Compound, System, Theory, Remark, Result, observed
"AlSb(110) [F-43m]/InAs(110) [F-43m] heterointerface, fit 2", -, r2SCAN+rVV10 with HSE06 band edges, this method missed its lab check, valence offset (film less substrate) 0.18 eV; conduction offset (film less substrate) 1.45 eV, "the interface of AlSb with InAs: valence band offset 0.18 eV (in size, film, strained InAs grown on AlSb, X-ray photoemission spectroscopy), conduction band offset 1.35 eV (in size)"
Ca3W on amorphous SiO2, -, r2SCAN with HSE06 band edges, a learned potential made the glass; doubtful, hole barrier 6.313 eV, -
Zr3Cu4Si2 on Si(001), -, r²SCAN, -, interface energy 0.44 J/m², -
SiO₂/Si(110) graded interface with P substituted for Si, impurity sheet density 1.59×10¹⁴ cm⁻², HSE, a nearly equal site gives another shift; energies inside the oxide are probably several eV too high; an idealized interface; this method failed its lab check, "energy relative to the main interface site (in place of Si, in the interior of Si) 0.00 eV; energy relative to the main interface site (in place of Si, in the second atomic layer of Si) 0.00 eV; energy relative to the main interface site (in place of Si, in the interior of SiO2) 4.67 eV", -
ErGa₂/Cd₂SeTe(001) interface, -, r2SCAN with HSE06 band edges, this method failed its lab check; 4f levels left out, electron barrier -0.09 eV; hole barrier 1.18 eV, -
P63/mmc InSe(0001) on Fm-3m Ar(111), -, r2SCAN+rVV10, -, work of separation 0.11 J/m²; shortest distance across 3.84 Å; interface dipole 0.06 eV, -
Pt₂Sn₃/Si(001) interface, -, r2SCAN with HSE06 band edges, this method failed its lab check, electron barrier 0.75 eV; hole barrier 0.37 eV, -
bilayer with PtSSe on top of WSeS, -, r2SCAN+rVV10 with HSE06 band edges, -, electron barrier from the lower sheet into the upper 0.088 eV, -
P4/mmm FePd(101) on C2/c Ta2O5(100), -, r2SCAN+rVV10, -, shortest distance across 1.94 Å; interface dipole -0.33 eV, -
"Al₀.₁₈₇₅Ga₀.₈₁₂₅P₀.₅Sb₀.₅–ZnSe₀.₆₂₅S₀.₃₇₅ heterointerface, (110) orientation, at the in-plane lattice constant of Ge", -, HSE06 with spin–orbit coupling, -, hole barrier from the first layer into the second 1.437 eV; calculated first layer's gap 1.050 eV; calculated second layer's gap 2.409 eV, -
"ZnSnP₂(100) [I-42d]/InP(100) [F-43m] stack, fit 2", -, r2SCAN+rVV10, -, shortest distance across 2.37 Å, -
TaO₂(100) [P4₂/mnm]/PbS(100) [Fm-3m] stack, -, r2SCAN+rVV10, this method failed a lab check: work of separation, work of separation 0.51 J/m², -
V₂AlC(0001) [P6₃/mmc]/GaAs(111)B [F-43m] stack, -, r2SCAN+rVV10, this method failed a lab check: work of separation, work of separation 3.50 J/m², -
"La0.5Bi0.5Al0.5Sc0.5O3–SrTi0.5Zr0.5O3 heterointerface, (001) orientation, at the in-plane lattice constant of SrTi0.5Zr0.5O3", -, a dielectric-dependent hybrid with spin–orbit coupling, -, hole barrier from the first layer into the second 0.634 eV; calculated first layer's gap 3.960 eV; calculated second layer's gap 4.598 eV, -
TiSi₂(010) [Cmcm] contact on HfO₂(001) [P4₂/nmc], -, r2SCAN+rVV10 with HSE06 band edges, this method failed a lab check: a barrier's change between two metals on one substrate, electron barrier 1.10 eV; hole barrier 5.20 eV, -
ZnSnSb₂(110) [I-42d]/MgTi₂O₅(001) [Cmcm] stack, -, r2SCAN+rVV10, -, work of separation 0.38 J/m²; shortest distance across 2.05 Å; interface dipole 1.34 eV, -
BeAu/InAlP₂(110) interface, -, r²SCAN, -, interface energy 0.75 J/m², -
Pca21 HfO2(100) on I-42m Zr3GeO8(001), -, r2SCAN+rVV10 with HSE06 band edges, -, valence offset (film less substrate) 0.22 eV; conduction offset (film less substrate) 0.54 eV, -
Ni(001) on SnO2(100) (rutile structure), -, r2SCAN+rVV10 with HSE06 band edges, -, electron barrier -0.29 eV, -
Sr(111) coating on YF₃(010), -, r2SCAN+rVV10, -, spacing 2.29 Å, -
SrN₆(011) [Fddd]/PrSF(001) [P4/nmm] stack, -, r2SCAN+rVV10, -, work of separation 0.45 J/m²; shortest distance across 2.62 Å; interface dipole -0.34 eV, -
Ti₃Cu₄/Ge(110) interface, -, r²SCAN, -, interface energy -0.10 J/m², -
Sc₃Hf/amorphous HfSiO₄, -, r²SCAN, a learned potential made the glass, work function of the parted electrode 3.032 eV; unrelaxed work of separation 3.642 J/m², -
"AgAlSe₂(110) [I-42d]/InGaP₂(100) [P-4m2] [zincblende (110)] heterointerface, fit 2", -, r2SCAN+rVV10 with dielectric-dependent hybrid r2SCAN band edges, this method missed its lab check, valence offset (film less substrate) -0.80 eV; conduction offset (film less substrate) 0.08 eV, -